DFT results

## Ba2LaNdN2 [P4mm]
PBEsol results
remark: doubtful: the cell and its end members may not have kept one structure
ΔH_mix relative to BaLaN (P4/nmm) and BaNdN (P4/nmm): -7.008 meV/atom